PET-OMat-S (machine-learned potential) predicts that Al1 As1 Ga1 Sb1 (R3m, #160) (under biaxial strain of -1% in the (0001) plane) has an E(ε) − E(0) of 2.022 meV/atom and a mean in-plane stress σ_∥ (positive = tensile) of -1.191 GPa.

WC predicts that the Pd-In compound PdIn (P63/mmc, #194) (remark: doubtful) has a mean magnitude of the group velocity on the Fermi surface of 8.704 10⁵ m/s.

DFT-HSE06 predicts that Ge5 Se5 Sn1 Te1 (P3m1, #156) (1 GPa) has a cell volume per atom of 24 Å3/atom.

r2SCAN+D3(BJ) predicts that As2 O7 Sc2 Sr1 (R32, #155) has an E_f of -2.6 eV per atom.

DFT-PBEsol gives YCd2PO6 (R-3) an aggregate shear-wave velocity V_S of 3.510 km s⁻¹ and a Debye temperature from elastic constants of 523.7 K.

MACE-MPA-0 (machine-learned potential) predicts that the Gd-Co-Ir-Pt compound GdCo2IrPt2 (Imma, #74) has an E_f of -0.4 eV per atom.

DFT-PBEsol gives Sc2RuCu2 (I4/mmm) a bulk modulus B of 129 GPa.

DFT-PBEsol gives Al3 As1 Ga1 P3 (Pmm2, #25) an E_f of -0.5 eV per atom.

PET-MAD-S 1.6+D3(BJ) (machine-learned potential) predicts that calcium zinc selenide (CaZn3Se4) (R3m, #160) has an E_f of -1.1 eV per atom.

DFT-r2SCAN predicts that Ga4 In1 P3 Sb2 (Cm, #8) has a calculated density of 4.957 g/cc, a nearest-neighbor distance averaged over all atoms of 2.446 Å, a cell length a of 21.22 Å, a lattice constant b of 4.106 Å, a lattice constant c of 5.828 Å and an angle β between the conventional lattice vectors a and c of 105.6 °.

Experimentally, unstrained Ag2 S4 Si1 Zn1 (monoclinic, Pc) has a band gap of 3.28 eV (direct). DFT (LDA) gives Ag2 S4 Si1 Zn1 (Pc, #7) (-3% uniaxial deformation along [001], cell otherwise fixed) a theoretical E_g of 2.0 eV.

DFT-r2SCAN gives Al2 In1 P2 Sb1 (Cm, #8) a cell volume per atom of 25 Å3/atom.

DFT-PBEsol gives BaGeF6 (R-3) a theoretical E_g of 6.3 eV.

DFT-PBEsol gives zirconium iron oxide (Zr3FeO) (Pm-3m, #221) (remark: not the ground state) a lowest q = 0 optical phonon frequency ν_opt (minus sign if imaginary) of 105.5 cm^-1.

DFT-PBEsol gives In3Al3NP5 (P3m1) (+1% uniaxial strain along [1-100]) an E(ε) − E(0) of 0.592 meV/atom and a uniaxial stress (tension positive) of 0.975 GPa.

DFT (LDA) predicts that La1 P1 Se1 Sr1 (R3m, #160) has a theoretical E_g^dir of 1.113 eV.